DFT results

Crystal	Space group	Case	Method	Surface energy σ [J m⁻²]
ZnHfN2	P3m1	(20-21) surface	DFT (r2SCAN)	1.77
ordered W₀.₈₇₅Mo₀.₁₂₅	R3̄m	(101̄0) slab	DFT (r2SCAN)	3.65